DFT results

formula  symmetry  method  remark  result
intermetallic Mn3Pb  Pm-3m, no. 221  MS-PBEl  not the ground state  average volume per atom 17.2 Å^3/atom
In2B3As2Sb3  R3m  HSE06  -  calculated energy band gap 0.00 eV